{"formula": "Rh5Mg2GeB2", "sg": "P4/mbm, tetragonal", "xc": "DFT-r2SCAN", "ε1 at 633 nm": 5.1, "imaginary part of the dielectric constant at a wavelength of 633 nm": 17}